First-principles data

Compound  System  Functional  Remark  Shortest bond length Hf-I [Å]  Longest bond length Hf-I [Å]  Bond length Hf-O (to the surface) [Å]  Height above the adsorbate-free surface's top heavy atom [Å]
hydroxylated m-HfO₂(1̄11) with terminal and bridging OH coverages of 2.3 and 2.3 nm⁻²  Hf atom (bonded to 4 I, and to O of the surface) of intact adsorbed HfI4, coverage 0.76 per nm²  r2SCAN+rVV10  at best metastable, as a reacted form is lower; a bond of the surface opens  2.77  2.89  1.88  1.2